First-principles data

ZnNiCrO(PO4)2 (space group Pnma)
functional: r²SCAN+U
Bader partial charge averaged over Zn sites: 1.47 e
Bader partial charge averaged over Ni sites: 1.42 e
Bader partial charge averaged over Cr sites: 2.11 e
Bader partial charge averaged over P sites: 3.88 e
Bader partial charge averaged over O sites: -1.42 e

K2IrOs3O12 (space group C2)
functional: r2SCAN
Bader partial charge averaged over K sites: 0.92 e
Bader partial charge averaged over Ir sites: 1.99 e
Bader partial charge averaged over Os sites: 2.60 e
Bader partial charge averaged over O sites: -0.97 e

La2MgAu4Zn3 (space group P-4m2)
functional: r2SCAN
Bader partial charge averaged over La sites: 1.64 e
Bader partial charge averaged over Mg sites: 1.51 e
Bader partial charge averaged over Au sites: -1.31 e
Bader partial charge averaged over Zn sites: 0.14 e

KHSeO3 (space group P-1)
functional: r2SCAN
Bader partial charge averaged over K sites: 0.88 e
Bader partial charge averaged over H sites: 0.63 e
Bader partial charge averaged over Se sites: 2.00 e
Bader partial charge averaged over O sites: -1.17 e

YNi4Pt (space group F-43m)
functional: r2SCAN
Bader partial charge averaged over Y sites: 1.70 e
Bader partial charge averaged over Ni sites: -0.19 e
Bader partial charge averaged over Pt sites: -0.93 e

Fe3Pt4Ga (space group Pmmm)
functional: r2SCAN
Bader partial charge averaged over Fe sites: 0.79 e
Bader partial charge averaged over Pt sites: -0.79 e
Bader partial charge averaged over Ga sites: 0.77 e

C4H10Cl4O2W (space group Cc)
functional: r²SCAN+rVV10
Bader partial charge averaged over W sites: 2.15 e
Bader partial charge averaged over H sites: 0.08 e
Bader partial charge averaged over C sites: 0.39 e
Bader partial charge averaged over O sites: -1.12 e
Bader partial charge averaged over Cl sites: -0.58 e

Rb2PtH6 (space group Fm-3m)
functional: r2SCAN
Bader partial charge averaged over Rb sites: 0.84 e
Bader partial charge averaged over Pt sites: 0.10 e
Bader partial charge averaged over H sites: -0.30 e